Q: What does HSE06 hybrid DFT give for monoclinic PbRb₂Cl₄ (C2/m, #12) (remark: doubtful: it relaxed to a cell whose proportions differ from the given one's by over 8%)?
A: The computed E_g is 4.35 eV.

Q: What does r2SCAN meta-GGA give for monoclinic Ta₃Sr₂O₈ (C2/m, #12)?
A: The average of the 6 shortest interatomic distances from the Ta site is 2.069 Å.